Simulation summary

With GLLB-SC, we obtain for ordered Mo0.5W0.5SSe (P2/m, monoclinic) (remark: doubtful) a conduction-band effective mass of 0.67 m_e.
With HSE, we obtain for CaYPt4Sn2 (P-6m2) a theoretical bandgap energy of 0.00 eV.